At the harmonic transition-state theory on rev-vdW-DF2 level, the reaction CH3NH* → CH3* + NH* on Rh(111) (remark: this method missed its lab check on barriers) shows a log10 of the forward rate constant in s⁻¹ (200 °C) of -1.4, a log10 of the forward rate constant in s⁻¹ (300 °C) of 1.2, a log10 of the forward rate constant in s⁻¹ (400 °C) of 3.0 and a log10 of the backward rate constant in s⁻¹ (300 °C, per site at unit coverages) of -2.2. According to harmonic transition-state theory on r2SCAN+rVV10//rev-vdW-DF2, PO* + * → O* + P* on Ru(0001), with * a surface site (remark: the same calculation in rev-vdW-DF2 missed its lab check on barriers) has a log10 of the forward rate constant in s⁻¹ (200 °C) of 3.5, a log10 of the forward rate constant in s⁻¹ (300 °C) of 5.1, a log10 of the forward rate constant in s⁻¹ (400 °C) of 6.2 and a log10 of the backward rate constant in s⁻¹ (300 °C, per site at unit coverages) of -2.5. At the harmonic transition-state theory on r2SCAN+rVV10//rev-vdW-DF2 level, MoBr4* + H* → MoBr3* + HBr* on Si-terminated tetragonal MoSi2(112) (remark: the same calculation in rev-vdW-DF2 missed its lab check on barriers; only an estimate, as no saddle converged; further bonds break past the saddle) shows a log10 of the forward rate constant in s⁻¹ (200 °C, per site at unit coverages) of -5.2, a log10 of the forward rate constant in s⁻¹ (300 °C, per site at unit coverages) of -2.0, a log10 of the forward rate constant in s⁻¹ (400 °C, per site at unit coverages) of 0.2 and a log10 of the backward rate constant in s⁻¹ (300 °C, per site at unit coverages) of -3.8. At the harmonic transition-state theory on rev-vdW-DF2 level, the reaction Co(Me-amd)* → Co(CH3NC(CH3)NCH2)* + H* on Al/Co-terminated CoAl(110) (Me-amd: N,N'-dimethylacetamidinate) (remark: this method missed its lab check on barriers) shows a log10 of the forward rate constant in s⁻¹ (200 °C) of 10.8, a log10 of the forward rate constant in s⁻¹ (300 °C) of 11.2 and a log10 of the forward rate constant in s⁻¹ (400 °C) of 11.5. According to harmonic transition-state theory on optB88-vdW//rev-vdW-DF2, the elementary step SiI2N(CH3)2* + * → N(CH3)2* + SiI2* on tetragonal WSi2(112) with Si termination (remark: the same calculation in rev-vdW-DF2 missed its lab check on barriers) has a log10 of the forward rate constant in s⁻¹ (200 °C) of 12.1, a log10 of the forward rate constant in s⁻¹ (300 °C) of 12.3 and a log10 of the forward rate constant in s⁻¹ (400 °C) of 12.4. At the harmonic transition-state theory on r2SCAN+rVV10//rev-vdW-DF2 level, CHNH2(ads) → CHNH(ads) + H(ads) on IrAl(110) with mixed Al/Ir termination (remark: the same calculation in rev-vdW-DF2 missed its lab check on barriers) shows a log10 of the forward rate constant in s⁻¹ (200 °C) of 4.1, a log10 of the forward rate constant in s⁻¹ (300 °C) of 5.5, a log10 of the forward rate constant in s⁻¹ (400 °C) of 6.6 and a log10 of the backward rate constant in s⁻¹ (300 °C, per site at unit coverages) of 1.6. According to harmonic transition-state theory on rev-vdW-DF2, the elementary step H2* → 2H* on Mo(110) with an O precoverage of 10.7 × 10¹⁴ atoms/cm² (simulation cell of 1.12 nm² in the surface plane) (remark: this method missed its lab check on clean surfaces' barriers; the layer has a lower arrangement that the search missed) has a log10 of the forward rate constant in s⁻¹ (200 °C) of 11.7, a log10 of the forward rate constant in s⁻¹ (300 °C) of 11.9, a log10 of the forward rate constant in s⁻¹ (400 °C) of 12.0 and a log10 of the reaction probability per collision from the gas (300 °C, if the layer doesn't block it) of -1.2. At the harmonic transition-state theory on rev-vdW-DF2 level, the reaction CCHCC* → CHC* + C2* on W(110) (remark: this method missed its lab check on barriers) shows a log10 of the forward rate constant in s⁻¹ (200 °C) of 10.4, a log10 of the forward rate constant in s⁻¹ (300 °C) of 10.8, a log10 of the forward rate constant in s⁻¹ (400 °C) of 11.1 and a log10 of the backward rate constant in s⁻¹ (300 °C, per site at unit coverages) of -0.7. According to harmonic transition-state theory on optB88-vdW//rev-vdW-DF2, the fragmentation of surface-bound MoO2(NH3)Br2 into surface-bound MoO2Br2 and NH3 on the (001) face of beta-Mo2N terminated by molybdenum and nitrogen (remark: the same calculation in rev-vdW-DF2 missed its lab check on barriers) has a log10 of the forward rate constant in s⁻¹ (200 °C) of 5.2, a log10 of the forward rate constant in s⁻¹ (300 °C) of 6.7 and a log10 of the forward rate constant in s⁻¹ (400 °C) of 7.8. According to harmonic transition-state theory on optB88-vdW//rev-vdW-DF2, the reaction Si(CH3)(OCH(CH2N(CH3)2)(CH3))* → SiOCH(CH2N(CH3)2)(CH3)* + CH3* on Cu(111) (remark: the same calculation in rev-vdW-DF2 missed its lab check on barriers) has a log10 of the forward rate constant in s⁻¹ (200 °C) of -2.8, a log10 of the forward rate constant in s⁻¹ (300 °C) of -0.1, a log10 of the forward rate constant in s⁻¹ (400 °C) of 1.8 and a log10 of the backward rate constant in s⁻¹ (300 °C, per site at unit coverages) of 10.0. At the harmonic transition-state theory on RPBE//rev-vdW-DF2 level, the splitting of Co(CO)(NO)* into Co(NO)* and CO* on the CoSi2(111) surface with silicon as the outermost layer (remark: no saddle, as the path falls straight to the products) shows a log10 of the forward rate constant in s⁻¹ (200 °C) of 9.7, a log10 of the forward rate constant in s⁻¹ (300 °C) of 10.5, a log10 of the forward rate constant in s⁻¹ (400 °C) of 11.0 and a log10 of the backward rate constant in s⁻¹ (300 °C, per site at unit coverages) of 0.2. According to harmonic transition-state theory on rev-vdW-DF2, *CH3CH2C(O)CHCHCHCH + *O → *CH3CHC(O)CHCHCHCH + *OH on Ir(111) (remark: this method missed its lab check on barriers; the barrier may be too low, as DFT didn't follow the whole path) has a log10 of the forward rate constant in s⁻¹ (200 °C, per site at unit coverages) of 4.9, a log10 of the forward rate constant in s⁻¹ (300 °C, per site at unit coverages) of 6.2, a log10 of the forward rate constant in s⁻¹ (400 °C, per site at unit coverages) of 7.2 and a log10 of the backward rate constant in s⁻¹ (300 °C, per site at unit coverages) of 5.4. At the harmonic transition-state theory on r2SCAN+rVV10//rev-vdW-DF2 level, the decomposition step of surface-bound cyclic CH(SiH)CHCHCHCH to cyclic CH(Si)CHCHCHCH plus adsorbed H on Ni/Si-terminated NiSi(111) (remark: the same calculation in rev-vdW-DF2 missed its lab check on barriers; the saddle is mainly another motion than the bond's breaking) shows a log10 of the forward rate constant in s⁻¹ (200 °C) of 8.0, a log10 of the forward rate constant in s⁻¹ (300 °C) of 9.1, a log10 of the forward rate constant in s⁻¹ (400 °C) of 9.8 and a log10 of the backward rate constant in s⁻¹ (300 °C, per site at unit coverages) of 1.7. At the harmonic transition-state theory on rev-vdW-DF2 level, the reaction H2* → 2 H* on Al/Ni-terminated NiAl(110) precovered with 8.5 Cl per nm² (0.94 nm² cell) (remark: this method missed its lab check on clean surfaces' barriers) shows a log10 of the forward rate constant in s⁻¹ (200 °C) of 2.3, a log10 of the forward rate constant in s⁻¹ (300 °C) of 3.6, a log10 of the forward rate constant in s⁻¹ (400 °C) of 4.4, a log10 of the backward rate constant in s⁻¹ (300 °C, per site at unit coverages) of 12.2 and a log10 of the reaction probability per collision from the gas (300 °C, if the layer doesn't block it) of -8.0. According to harmonic transition-state theory on optB88-vdW//rev-vdW-DF2, the reaction Me-amd* + H2O2* → HMe-amd* + OOH* on Ni(111) (HMe-amd: N,N'-dimethylacetamidine, Me-amd: N,N'-dimethylacetamidinate) (remark: the same calculation in rev-vdW-DF2 missed its lab check on barriers; a reactant or product has no intact minimum) has a log10 of the forward rate constant in s⁻¹ (200 °C, per site at unit coverages) of 12.5, a log10 of the forward rate constant in s⁻¹ (300 °C, per site at unit coverages) of 12.4 and a log10 of the forward rate constant in s⁻¹ (400 °C, per site at unit coverages) of 12.3. According to harmonic transition-state theory on rev-vdW-DF2, the surface reaction cyclo[CH2CHCHCHCHCHCHCH](ads) → cyclo[CCH2CHCHCHCHCHCH](ads) + H(ads) on PtSi(011) (Si termination, b < a < c setting) (remark: this method missed its lab check on barriers) has a log10 of the forward rate constant in s⁻¹ (200 °C) of 3.6, a log10 of the forward rate constant in s⁻¹ (300 °C) of 5.4, a log10 of the forward rate constant in s⁻¹ (400 °C) of 6.7 and a log10 of the backward rate constant in s⁻¹ (300 °C, per site at unit coverages) of 1.5. At the harmonic transition-state theory on r2SCAN+rVV10//rev-vdW-DF2 level, the conversion of adsorbed Al(C2H5)3F and adsorbed TaF4 into adsorbed Al(C2H5)2F and adsorbed Ta(C2H5)F4 on Al-terminated Al3Ta(110) (remark: the same calculation in rev-vdW-DF2 missed its lab check on barriers; the saddle is only one stage's, and another may be higher; DFT didn't follow the whole path) shows a log10 of the forward rate constant in s⁻¹ (200 °C, per site at unit coverages) of 6.2, a log10 of the forward rate constant in s⁻¹ (300 °C, per site at unit coverages) of 7.3, a log10 of the forward rate constant in s⁻¹ (400 °C, per site at unit coverages) of 8.1 and a log10 of the backward rate constant in s⁻¹ (300 °C, per site at unit coverages) of 3.6. According to harmonic transition-state theory on r2SCAN+rVV10//rev-vdW-DF2, the CH3NH* → CH3* + NH* step on the Al-terminated (110) facet of γ-TiAl (remark: the same calculation in rev-vdW-DF2 missed its lab check on barriers; the slab's lower magnetic state isn't used) has a log10 of the forward rate constant in s⁻¹ (200 °C) of -4.5, a log10 of the forward rate constant in s⁻¹ (300 °C) of -1.3, a log10 of the forward rate constant in s⁻¹ (400 °C) of 1.0 and a log10 of the backward rate constant in s⁻¹ (300 °C, per site at unit coverages) of -7.6. According to harmonic transition-state theory on optB88-vdW//rev-vdW-DF2, scission of SiN(CH3)2* into N(CH3)2* and Si* on an Si-terminated TaSi2(10-12) surface (remark: the same calculation in rev-vdW-DF2 missed its lab check on barriers) has a log10 of the forward rate constant in s⁻¹ (200 °C) of 4.6, a log10 of the forward rate constant in s⁻¹ (300 °C) of 6.0, a log10 of the forward rate constant in s⁻¹ (400 °C) of 6.9 and a log10 of the backward rate constant in s⁻¹ (300 °C, per site at unit coverages) of 5.3. At the harmonic transition-state theory on RPBE//rev-vdW-DF2 level, the reaction TiCpCl3* + AlH2* → TiCpCl2* + AlH2Cl* on Al-terminated Al3Ti(110) (remark: only an estimate, as no saddle converged) shows a log10 of the forward rate constant in s⁻¹ (200 °C, per site at unit coverages) of 4.1, a log10 of the forward rate constant in s⁻¹ (300 °C, per site at unit coverages) of 5.3, a log10 of the forward rate constant in s⁻¹ (400 °C, per site at unit coverages) of 6.2 and a log10 of the backward rate constant in s⁻¹ (300 °C, per site at unit coverages) of -0.1. At the harmonic transition-state theory on optB88-vdW//rev-vdW-DF2 level, CH2CC* → CHCC* + H* on the Al-terminated RuAl(100) surface (remark: the same calculation in rev-vdW-DF2 missed its lab check on barriers) shows a log10 of the forward rate constant in s⁻¹ (200 °C) of 0.3, a log10 of the forward rate constant in s⁻¹ (300 °C) of 2.7, a log10 of the forward rate constant in s⁻¹ (400 °C) of 4.4 and a log10 of the backward rate constant in s⁻¹ (300 °C, per site at unit coverages) of 3.6. At the harmonic transition-state theory on r2SCAN+rVV10//rev-vdW-DF2 level, *ZnCl2 → *ZnCl + *Cl over Co(0001) (remark: the same calculation in rev-vdW-DF2 missed its lab check on barriers; the saddle is mainly another motion than the bond's breaking; further bonds break past the saddle) shows a log10 of the forward rate constant in s⁻¹ (200 °C) of 12.2, a log10 of the forward rate constant in s⁻¹ (300 °C) of 12.2, a log10 of the forward rate constant in s⁻¹ (400 °C) of 12.2, a log10 of the backward rate constant in s⁻¹ (300 °C, per site at unit coverages) of 5.7 and a log10 of the reaction probability per collision from the gas (300 °C) of 0.0. According to harmonic transition-state theory on rev-vdW-DF2, the reaction Ta(N(CH3)2)2(NH)* → Ta(N(CH3)2)(NH)* + N(CH3)2* on N-terminated ε-TaN(10-11) (remark: this method missed its lab check on barriers) has a log10 of the forward rate constant in s⁻¹ (200 °C) of 1.4, a log10 of the forward rate constant in s⁻¹ (300 °C) of 3.5, a log10 of the forward rate constant in s⁻¹ (400 °C) of 4.9 and a log10 of the backward rate constant in s⁻¹ (300 °C, per site at unit coverages) of 6.6. At the harmonic transition-state theory on r2SCAN+rVV10//rev-vdW-DF2 level, CH3CH(CH3)NCHCNCH(CH3)CH3* → CH3CH(CH3)NCHCNC(CH3)CH3* + H* on the Si-terminated NiSi2(111) surface (remark: the same calculation in rev-vdW-DF2 missed its lab check on barriers) shows a log10 of the forward rate constant in s⁻¹ (200 °C) of 7.3, a log10 of the forward rate constant in s⁻¹ (300 °C) of 8.3, a log10 of the forward rate constant in s⁻¹ (400 °C) of 9.0 and a log10 of the backward rate constant in s⁻¹ (300 °C, per site at unit coverages) of 10.1.